First-principles data

* gas-phase ion-pair formation e⁻ + GaBr3(thf) → GaBr3⁻ + THF⁺ + e⁻, thf: tetrahydrofuran: PBE0-D3(BJ)//ωB97X-D3(BJ) (remark: not checked against measurements) thermochemical threshold at 0 K 8.09 eV
* gas-phase dissociative electron attachment e⁻ + FeCp(SiH3)(CO) → FeCp(CO) + SiH3⁻: B2GP-PLYP-D3(BJ)//ωB97X-D3(BJ) (remark: not checked against measurements; spin-contaminated) thermochemical threshold at 0 K 1.37 eV
* gas-phase dissociative electron attachment e⁻ + BMe2Br → BMe2 + Br⁻: B2GP-PLYP-D3(BJ)//ωB97X-D3(BJ) (remark: not checked against measurements) thermochemical threshold at 0 K 1.27 eV
* reaction SeHF(g) + e⁻ → SeH⁻(g) + F(g): B2GP-PLYP-D3(BJ)//ωB97X-D3(BJ) (remark: not checked against measurements) thermochemical threshold at 0 K 1.13 eV
* gas-phase dissociative ionization e⁻ + HtBu-amd → tBu-amd⁺ (rearranged) + H + 2 e⁻, parent molecule: N,N'-di-tert-butylacetamidine: PBE0-D3(BJ)//ωB97X-D3(BJ) thermochemical threshold at 0 K 9.25 eV
* dissociative electron capture by gaseous Rh(CO)(N₂) to form the Rh(CO)⁻ anion and neutral N₂: CCSD(T)//ωB97X-D3(BJ) (remark: not checked against measurements; some of this molecule's thresholds have a large triples correction) thermochemical threshold at 0 K -0.63 eV
* gas-phase dissociative electron attachment e⁻ + SiF3(OEt) → SiF3⁻ + OEt: B2GP-PLYP-D3(BJ)//ωB97X-D3(BJ) (remark: not checked against measurements; a structure keeps a stray imaginary mode) thermochemical threshold at 0 K 3.07 eV
* gas-phase ion-pair formation e⁻ + Mo(NtBu)2Br2 → Mo(NtBu)2Br⁺ + Br⁻ + e⁻: ωB97M-V//ωB97X-D3(BJ) (remark: not checked against measurements) thermochemical threshold at 0 K 7.55 eV